Relaxed structures from a DFT study of a neutral Be atom on Ga's site in clean GaAs(111)A-2×2

They can include metastable forms and reference structures, such as a clean host or a free molecule. Learned potentials proposed many of the starting structures, and made any amorphous part.

A slab (As60BeGa56H9, net moment 1 μB), relaxed in r2SCAN+rVV10 with the first 33 atoms held:
126
Lattice="13.834 0 0 6.917 11.9806 0 0 0 27.5" pbc="T T F"
H 11.528 0 6
H 1.153 1.997 6
H 8.07 1.997 6
H 4.611 3.994 6
H 8.07 5.99 6
H 14.987 5.99 6
H 11.528 7.987 6
H 8.07 9.984 6
H 14.987 9.984 6
As 4.611 0 7.53
As 11.528 0 7.53
As 1.153 1.997 7.53
As 8.07 1.997 7.53
As 4.611 3.994 7.53
As 11.528 3.994 7.53
As 8.07 5.99 7.53
As 14.987 5.99 7.53
As 4.611 7.987 7.53
As 11.528 7.987 7.53
As 8.07 9.984 7.53
As 14.987 9.984 7.53
Ga 0 0 8.345
Ga 6.917 0 8.345
Ga 3.458 1.997 8.345
Ga 10.375 1.997 8.345
Ga 6.917 3.994 8.345
Ga 13.834 3.994 8.345
Ga 3.459 5.99 8.345
Ga 10.376 5.99 8.345
Ga 6.917 7.987 8.345
Ga 13.834 7.987 8.345
Ga 10.376 9.984 8.345
Ga 17.293 9.984 8.345
As 0.001 -0.001 10.773
As 6.967 0 10.793
As 3.433 2.04 10.791
As 10.35 1.953 10.791
As 6.916 3.994 10.773
As 13.885 3.994 10.792
As 3.433 5.947 10.792
As 10.35 6.034 10.791
As 6.967 7.988 10.793
As 13.835 7.989 10.773
As 10.351 9.94 10.792
As 17.268 10.027 10.792
Ga 2.329 0 11.571
Ga 5.752 1.978 11.571
Ga 12.671 2.014 11.568
Ga 9.245 3.993 11.569
Ga 5.752 6.01 11.571
Ga 12.671 5.973 11.568
Ga 16.163 7.987 11.572
Ga 5.753 9.966 11.574
Ga 12.67 10.002 11.574
Ga 2.306 3.993 11.703
Ga 9.223 7.987 11.702
Ga 16.14 11.979 11.702
As 2.309 -0.001 14.028
As 5.762 1.996 14.027
As 12.683 1.995 14.022
As 9.227 3.994 14.023
As 5.763 5.991 14.027
As 12.683 5.993 14.022
As 16.143 7.988 14.028
As 12.679 9.981 14.032
As 19.597 9.987 14.031
As 9.223 0 14.117
As 2.307 3.994 14.118
As 9.223 7.987 14.117
Ga 11.541 0.004 14.873
Ga 1.147 1.983 14.864
Ga 8.063 2.01 14.86
Ga 4.626 3.993 14.871
Ga 11.536 3.994 14.854
Ga 8.063 5.977 14.862
Ga 14.981 6.002 14.865
Ga 4.614 7.988 14.867
Ga 11.54 7.982 14.874
Ga 8.064 9.996 14.866
Ga 14.98 9.971 14.866
Ga 11.531 11.979 14.868
As 11.517 0.019 17.316
As 1.155 1.994 17.307
As 8.069 2.002 17.297
As 4.617 3.994 17.313
As 11.532 3.996 17.296
As 8.07 5.987 17.299
As 14.987 5.991 17.307
As 11.516 7.968 17.317
As 18.445 7.991 17.319
As 8.067 9.986 17.309
As 14.984 9.98 17.309
As 11.529 11.977 17.32
Ga 13.826 0.002 18.114
Ga 6.925 3.995 18.127
Ga 13.825 7.982 18.116
Ga 6.933 0.005 18.164
Ga 3.456 2.005 18.171
Ga 10.359 2.016 18.189
Ga 13.84 3.991 18.163
Ga 3.455 5.982 18.171
Ga 10.357 5.971 18.197
Ga 6.931 7.982 18.166
Ga 10.371 9.967 18.169
Ga 17.288 10 18.167
As 7.224 0.014 20.646
As 13.826 0.004 20.614
As 10.198 1.993 20.64
As 7.001 3.996 20.616
As 14.142 3.988 20.641
As 10.193 6.005 20.648
As 7.218 7.974 20.648
As 13.823 7.972 20.615
Ga 5.719 1.889 20.71
As 3.34 2.228 20.656
Ga 12.572 2.164 20.715
Be 9.251 3.996 20.712
As 3.332 5.756 20.655
Ga 12.562 5.803 20.715
Ga 5.711 6.101 20.711
Ga 16.312 7.997 20.711
As 10.244 9.719 20.654
Ga 5.687 9.82 20.708
Ga 12.61 10.142 20.708
As 17.159 10.248 20.653
Ga 9.402 11.97 20.709

A slab (As60BeGa56H9, net moment 0.1 μB), relaxed in r2SCAN+rVV10 with the first 33 atoms held:
126
Lattice="13.834 0 0 6.917 11.9806 0 0 0 27.5" pbc="T T F"
H 11.528 0 6
H 1.153 1.997 6
H 8.07 1.997 6
H 4.611 3.994 6
H 8.07 5.99 6
H 14.987 5.99 6
H 11.528 7.987 6
H 8.07 9.984 6
H 14.987 9.984 6
As 4.611 0 7.53
As 11.528 0 7.53
As 1.153 1.997 7.53
As 8.07 1.997 7.53
As 4.611 3.994 7.53
As 11.528 3.994 7.53
As 8.07 5.99 7.53
As 14.987 5.99 7.53
As 4.611 7.987 7.53
As 11.528 7.987 7.53
As 8.07 9.984 7.53
As 14.987 9.984 7.53
Ga 0 0 8.345
Ga 6.917 0 8.345
Ga 3.458 1.997 8.345
Ga 10.375 1.997 8.345
Ga 6.917 3.994 8.345
Ga 13.834 3.994 8.345
Ga 3.459 5.99 8.345
Ga 10.376 5.99 8.345
Ga 6.917 7.987 8.345
Ga 13.834 7.987 8.345
Ga 10.376 9.984 8.345
Ga 17.293 9.984 8.345
As 0 0.001 10.772
As 6.969 0 10.79
As 3.44 2.037 10.791
As 10.351 1.953 10.789
As 6.919 3.994 10.773
As 13.883 3.991 10.79
As 3.434 5.947 10.789
As 10.351 6.029 10.789
As 6.964 7.99 10.792
As 13.833 7.984 10.774
As 10.352 9.94 10.79
As 17.268 10.026 10.789
Ga 2.328 -0.001 11.57
Ga 5.76 1.978 11.58
Ga 12.669 2.014 11.577
Ga 9.245 3.99 11.578
Ga 5.754 6.009 11.571
Ga 12.669 5.967 11.577
Ga 16.161 7.987 11.57
Ga 12.672 10.002 11.57
Ga 19.585 9.97 11.579
Ga 9.224 0 11.702
Ga 2.306 3.991 11.695
Ga 9.223 7.985 11.694
As 5.781 1.992 14.035
As 12.673 1.993 14.027
As 9.23 3.981 14.028
As 5.766 5.988 14.024
As 12.675 5.973 14.031
As 16.143 7.986 14.023
As 12.684 9.982 14.024
As 19.591 9.993 14.034
As 9.226 11.978 14.023
As 9.229 0.005 14.112
As 2.306 3.989 14.108
As 9.224 7.982 14.107
Ga 4.614 0.001 14.86
Ga 11.537 0.006 14.914
Ga 8.073 2.006 14.916
Ga 14.972 1.983 14.858
Ga 4.625 3.987 14.856
Ga 11.526 3.982 14.91
Ga 8.069 5.968 14.857
Ga 14.978 6.002 14.854
Ga 4.616 7.988 14.86
Ga 11.545 7.982 14.854
Ga 8.061 9.992 14.854
Ga 14.987 9.979 14.86
As 11.455 0.131 17.343
As 8.226 1.995 17.344
As 14.981 1.992 17.297
As 11.462 3.859 17.346
As 4.628 3.986 17.295
As 8.077 5.976 17.296
As 14.978 5.976 17.293
As 11.523 7.966 17.293
As 18.445 7.999 17.31
As 8.06 9.994 17.293
As 14.994 9.987 17.301
As 11.552 11.977 17.31
Ga 6.971 0.046 18.14
Ga 13.776 0.008 18.081
Ga 3.45 2.003 18.148
Ga 6.95 3.946 18.079
Ga 13.789 3.987 18.134
Ga 10.394 5.942 18.133
Ga 3.452 5.98 18.148
Ga 6.934 7.983 18.147
Ga 13.834 7.988 18.091
Ga 10.368 9.972 18.146
Ga 17.308 10.051 18.139
Be 10.372 1.998 18.155
As 10.227 1.702 20.472
As 3.325 2.211 20.637
Ga 12.539 2.156 20.643
As 6.929 3.976 20.585
As 14.115 3.962 20.622
As 3.322 5.725 20.632
As 10.239 6.183 20.622
As 7.212 7.966 20.633
As 13.835 7.976 20.592
As 10.236 9.711 20.63
As 17.166 10.213 20.639
As 14.131 11.963 20.639
As 20.745 11.978 20.586
Ga 5.693 1.838 20.694
Ga 9.416 3.925 20.651
Ga 12.603 5.822 20.692
Ga 5.681 6.128 20.686
Ga 16.313 7.976 20.69
Ga 5.695 9.831 20.694
Ga 12.589 10.14 20.687
Ga 9.379 11.957 20.687

A slab (As60BeGa56H9, net moment 0.1 μB), relaxed in r2SCAN+rVV10 with the first 33 atoms held:
126
Lattice="13.834 0 0 6.917 11.9806 0 0 0 27.5" pbc="T T F"
H 11.528 0 6
H 1.153 1.997 6
H 8.07 1.997 6
H 4.611 3.994 6
H 8.07 5.99 6
H 14.987 5.99 6
H 11.528 7.987 6
H 8.07 9.984 6
H 14.987 9.984 6
As 4.611 0 7.53
As 11.528 0 7.53
As 1.153 1.997 7.53
As 8.07 1.997 7.53
As 4.611 3.994 7.53
As 11.528 3.994 7.53
As 8.07 5.99 7.53
As 14.987 5.99 7.53
As 4.611 7.987 7.53
As 11.528 7.987 7.53
As 8.07 9.984 7.53
As 14.987 9.984 7.53
Ga 0 0 8.345
Ga 6.917 0 8.345
Ga 3.458 1.997 8.345
Ga 10.375 1.997 8.345
Ga 6.917 3.994 8.345
Ga 13.834 3.994 8.345
Ga 3.459 5.99 8.345
Ga 10.376 5.99 8.345
Ga 6.917 7.987 8.345
Ga 13.834 7.987 8.345
Ga 10.376 9.984 8.345
Ga 17.293 9.984 8.345
As 0 -0.001 10.772
As 6.966 0.001 10.79
As 3.437 2.037 10.789
As 10.35 1.955 10.79
As 6.917 3.993 10.772
As 13.889 3.993 10.792
As 3.436 5.946 10.79
As 10.351 6.029 10.789
As 6.966 7.984 10.79
As 13.834 7.986 10.772
As 10.349 9.936 10.792
As 17.267 10.028 10.791
Ga 5.755 1.979 11.578
Ga 12.671 2.016 11.57
Ga 9.243 3.993 11.578
Ga 5.755 6.006 11.579
Ga 12.671 5.97 11.569
Ga 16.163 7.986 11.569
Ga 5.754 9.964 11.569
Ga 12.67 10.002 11.57
Ga 9.245 11.979 11.569
Ga 9.22 0.004 11.703
Ga 2.313 3.992 11.704
Ga 9.22 7.98 11.704
As 5.77 2.001 14.028
As 12.681 1.996 14.023
As 9.216 3.99 14.028
As 5.771 5.979 14.029
As 12.681 5.984 14.022
As 16.145 7.983 14.022
As 5.765 9.977 14.022
As 12.682 9.983 14.023
As 9.228 11.978 14.022
As 9.217 0.011 14.118
As 2.323 3.99 14.119
As 9.217 7.97 14.119
Ga 4.618 0.006 14.861
Ga 1.149 1.987 14.855
Ga 8.059 2.016 14.913
Ga 4.635 3.991 14.915
Ga 11.52 3.991 14.861
Ga 8.061 5.968 14.915
Ga 14.982 5.996 14.854
Ga 4.618 7.975 14.86
Ga 11.539 7.985 14.855
Ga 8.067 9.991 14.854
Ga 14.985 9.973 14.855
Ga 18.456 11.977 14.855
As 4.621 0 17.309
As 11.518 0.008 17.294
As 1.173 1.996 17.295
As 7.993 2.129 17.341
As 4.769 3.988 17.342
As 11.524 3.985 17.309
As 7.996 5.851 17.342
As 15.005 5.985 17.293
As 4.622 7.969 17.309
As 11.519 7.969 17.294
As 8.065 9.965 17.293
As 14.984 9.996 17.294
Ga 0 0 18.091
Ga 6.953 0.056 18.136
Ga 10.309 1.994 18.136
Ga 3.491 2.052 18.136
Be 6.915 3.997 18.102
Ga 13.843 3.994 18.144
Ga 3.487 5.931 18.136
Ga 10.312 5.989 18.136
Ga 6.954 7.932 18.136
Ga 13.834 7.987 18.091
Ga 10.37 9.977 18.144
Ga 17.291 9.986 18.144
As 6.922 3.985 20.425
As 10.231 1.736 20.628
As 3.339 2.225 20.632
As 14.127 3.978 20.63
As 3.333 5.719 20.628
As 10.238 6.207 20.632
As 7.215 7.96 20.628
As 13.839 7.98 20.59
As 10.243 9.723 20.63
As 17.167 10.202 20.633
As 6.921 11.973 20.59
As 14.132 11.976 20.628
Ga 5.713 1.876 20.67
Ga 12.58 2.154 20.683
Ga 9.353 3.977 20.67
Ga 12.599 5.833 20.687
Ga 5.697 6.106 20.667
Ga 16.319 7.96 20.686
Ga 5.698 9.815 20.686
Ga 12.596 10.15 20.682
Ga 9.401 11.974 20.686

A slab (As60BeGa56H9, net moment 0.4 μB), relaxed in r2SCAN+rVV10 with the first 33 atoms held:
126
Lattice="13.834 0 0 6.917 11.9806 0 0 0 27.5" pbc="T T F"
H 11.528 0 6
H 1.153 1.997 6
H 8.07 1.997 6
H 4.611 3.994 6
H 8.07 5.99 6
H 14.987 5.99 6
H 11.528 7.987 6
H 8.07 9.984 6
H 14.987 9.984 6
As 4.611 0 7.53
As 11.528 0 7.53
As 1.153 1.997 7.53
As 8.07 1.997 7.53
As 4.611 3.994 7.53
As 11.528 3.994 7.53
As 8.07 5.99 7.53
As 14.987 5.99 7.53
As 4.611 7.987 7.53
As 11.528 7.987 7.53
As 8.07 9.984 7.53
As 14.987 9.984 7.53
Ga 0 0 8.345
Ga 6.917 0 8.345
Ga 3.458 1.997 8.345
Ga 10.375 1.997 8.345
Ga 6.917 3.994 8.345
Ga 13.834 3.994 8.345
Ga 3.459 5.99 8.345
Ga 10.376 5.99 8.345
Ga 6.917 7.987 8.345
Ga 13.834 7.987 8.345
Ga 10.376 9.984 8.345
Ga 17.293 9.984 8.345
As -0.001 0 10.769
As 6.968 0.007 10.786
As 3.454 2.032 10.791
As 10.344 1.956 10.786
As 6.922 3.985 10.769
As 13.879 3.99 10.785
As 3.437 5.948 10.786
As 10.348 6.012 10.791
As 6.964 7.985 10.786
As 13.834 7.987 10.769
As 10.355 9.943 10.785
As 17.263 10.034 10.79
Ga 2.327 0.002 11.564
Ga 5.767 1.979 11.621
Ga 12.661 2.013 11.567
Ga 9.236 3.982 11.621
Ga 5.76 5.998 11.567
Ga 12.669 5.973 11.564
Ga 16.164 7.99 11.564
Ga 12.678 10.009 11.566
Ga 19.584 9.964 11.564
Ga 9.218 0.008 11.73
Ga 2.309 3.986 11.68
Ga 9.227 7.981 11.68
As 12.673 1.993 14.016
As 5.771 5.978 14.016
As 12.672 5.972 14.015
As 16.139 8 14.014
As 12.689 9.989 14.016
As 19.588 9.991 14.014
As 9.243 11.979 14.015
As 9.149 0.128 14.137
As 5.918 1.99 14.061
As 9.151 3.857 14.061
As 2.325 3.985 14.093
As 9.22 7.966 14.093
Ga 4.65 0.045 14.824
Ga 11.479 0.005 14.821
Be 8.065 2.005 14.839
Ga 14.977 1.983 14.832
Ga 4.661 3.942 14.821
Ga 11.47 3.982 14.824
Ga 8.089 5.921 14.821
Ga 14.983 5.998 14.832
Ga 4.616 7.979 14.836
Ga 11.545 7.988 14.832
Ga 8.065 9.991 14.832
Ga 15.007 10.029 14.821
As 8.074 1.989 17.114
As 11.523 0.001 17.269
As 1.158 1.992 17.276
As 4.623 3.984 17.268
As 11.526 3.979 17.281
As 8.072 5.976 17.268
As 14.99 5.984 17.275
As 4.616 7.98 17.289
As 11.53 7.98 17.276
As 8.073 9.977 17.275
As 14.989 9.988 17.269
As 11.542 11.976 17.281
Ga 6.945 3.944 18.042
Ga 6.958 0.047 18.103
Ga 3.462 2.001 18.133
Ga 10.314 1.985 18.103
Ga 13.838 3.99 18.131
Ga 3.459 5.97 18.132
Ga 10.37 5.989 18.133
Ga 6.934 7.976 18.132
Ga 13.839 7.992 18.072
Ga 10.377 9.979 18.13
Ga 17.286 9.995 18.133
Ga 20.744 11.979 18.072
As 10.223 1.73 20.599
As 3.329 2.226 20.624
As 6.925 3.979 20.55
As 14.122 3.976 20.619
As 3.324 5.725 20.619
As 10.241 6.217 20.624
As 7.214 7.97 20.619
As 13.839 7.982 20.574
As 10.247 9.726 20.619
As 17.162 10.21 20.625
As 6.919 11.974 20.574
As 14.141 11.979 20.6
Ga 5.692 1.836 20.671
Ga 12.577 2.148 20.66
Ga 9.397 3.975 20.671
Ga 12.603 5.832 20.677
Ga 5.682 6.133 20.664
Ga 16.317 7.97 20.677
Ga 5.69 9.822 20.677
Ga 12.603 10.149 20.66
Ga 9.399 11.969 20.677

A slab (As60BeGa56H9, net moment 0.5 μB), relaxed in r2SCAN+rVV10 with the first 33 atoms held:
126
Lattice="13.834 0 0 6.917 11.9806 0 0 0 27.5" pbc="T T F"
H 11.528 0 6
H 1.153 1.997 6
H 8.07 1.997 6
H 4.611 3.994 6
H 8.07 5.99 6
H 14.987 5.99 6
H 11.528 7.987 6
H 8.07 9.984 6
H 14.987 9.984 6
As 4.611 0 7.53
As 11.528 0 7.53
As 1.153 1.997 7.53
As 8.07 1.997 7.53
As 4.611 3.994 7.53
As 11.528 3.994 7.53
As 8.07 5.99 7.53
As 14.987 5.99 7.53
As 4.611 7.987 7.53
As 11.528 7.987 7.53
As 8.07 9.984 7.53
As 14.987 9.984 7.53
Ga 0 0 8.345
Ga 6.917 0 8.345
Ga 3.458 1.997 8.345
Ga 10.375 1.997 8.345
Ga 6.917 3.994 8.345
Ga 13.834 3.994 8.345
Ga 3.459 5.99 8.345
Ga 10.376 5.99 8.345
Ga 6.917 7.987 8.345
Ga 13.834 7.987 8.345
Ga 10.376 9.984 8.345
Ga 17.293 9.984 8.345
As 6.966 0 10.785
As 13.827 0.012 10.774
As 3.435 2.035 10.784
As 10.358 1.966 10.785
As 6.931 3.993 10.774
As 13.869 3.993 10.785
As 3.434 5.949 10.785
As 10.36 6.018 10.785
As 6.965 7.985 10.785
As 13.827 7.974 10.774
As 10.353 9.941 10.785
As 17.271 10.023 10.785
Ga 5.755 1.984 11.564
Ga 12.666 2.022 11.62
Ga 9.252 3.992 11.62
Ga 5.755 6.002 11.564
Ga 12.668 5.964 11.62
Ga 16.156 7.988 11.564
Ga 5.759 9.969 11.564
Ga 12.676 9.998 11.564
Ga 9.238 11.977 11.564
Ga 9.229 0.007 11.681
Ga 16.13 3.992 11.682
Ga 9.229 7.976 11.681
As 2.298 0.009 14.014
As 5.782 1.995 14.014
As 5.782 5.984 14.014
As 16.133 7.971 14.014
As 12.678 9.965 14.014
As 19.594 9.994 14.014
As 9.23 0.005 14.094
As 12.608 2.123 14.062
As 9.376 3.989 14.061
As 16.131 3.989 14.094
As 12.608 5.855 14.061
As 9.231 7.973 14.094
Ga 11.563 0.052 14.822
Ga 14.923 1.992 14.822
Ga 8.102 2.052 14.819
Ga 4.619 3.99 14.832
Be 11.529 3.992 14.836
Ga 8.102 5.931 14.821
Ga 14.923 5.99 14.82
Ga 11.564 7.929 14.82
Ga 4.613 7.984 14.838
Ga 8.068 9.986 14.83
Ga 14.986 9.976 14.832
Ga 11.53 11.977 14.838
As 11.533 3.985 17.125
As 11.528 0.002 17.268
As 8.082 1.994 17.266
As 14.984 1.999 17.267
As 4.613 3.988 17.276
As 8.084 5.983 17.267
As 14.984 5.979 17.267
As 4.616 7.979 17.291
As 11.528 7.972 17.268
As 8.072 9.979 17.274
As 14.991 9.979 17.276
As 11.532 11.973 17.292
Ga 6.937 0.005 18.132
Ga 13.832 0.004 18.072
Ga 3.446 2.004 18.131
Ga 10.4 2.035 18.097
Ga 6.925 3.991 18.071
Ga 13.788 3.992 18.096
Ga 10.402 5.944 18.098
Ga 17.278 5.977 18.133
Ga 6.937 7.978 18.133
Ga 13.832 7.98 18.072
Ga 10.373 9.962 18.131
Ga 17.293 9.997 18.135
As 10.24 1.737 20.588
As 3.326 2.222 20.625
As 6.92 3.989 20.575
As 14.127 3.982 20.588
As 3.319 5.73 20.623
As 10.247 6.212 20.591
As 7.215 7.973 20.623
As 13.836 7.982 20.577
As 10.238 9.719 20.622
As 17.164 10.212 20.626
As 6.919 11.978 20.576
As 14.131 11.97 20.624
Ga 5.69 1.84 20.675
Ga 12.588 2.159 20.665
Ga 9.4 3.978 20.668
Ga 12.605 5.829 20.669
Ga 5.674 6.145 20.68
Ga 16.312 7.975 20.681
Ga 5.693 9.828 20.678
Ga 12.592 10.139 20.675
Ga 9.395 11.963 20.674
